Q: What does rev-vdW-DF2//r2SCAN+rVV10 give for the reaction Ru(dmbd)(CO)3 → Ru(dmbd)(CO)2* + CO (Ru(dmbd)(CO)3 = tricarbonyl(2,3-dimethylbutadiene)ruthenium) on amorphous HfO2 with no terminating surface groups (slab cell with a surface area of 1.19 nm²) (remark: r2SCAN+rVV10 missed its lab check on barriers; a lower path may exist; one patch of a glass that a learned potential made)?
A: The ETS − EIS, with the adsorbed state as initial state (IS) is 1.32 eV and the transition-state energy relative to the separated reactants is 0.29 eV.